First-principles data

formula  system  theory  remark  net Ru growth per cycle at 100 °C [atoms/nm²]  net Ru growth per cycle at 200 °C [atoms/nm²]  net Ru growth per cycle at 300 °C [atoms/nm²]  net Ru growth per cycle at 400 °C [atoms/nm²]
thermal ALD Ru on Ru(10-15), pulse sequence Ru(C5H5)(CO)2(C2H5) → CH3OH  doses: 10 Pa for 2 s then 100 Pa for 10 s, with 5 s purges  a mean-field microkinetic model on RPBE//rev-vdW-DF2 (worse than guessing on published processes)  this model missed its lab check; every site acts as a step edge in the model; the precursor already loosens a ligand as it lands; the model has no sink for the precursor's carbon, so any that stays limits growth; no growth of Ru, with solid C favoured; that may be false, as this functional puts deposition too far uphill  0.00  0.00  0.00  0.00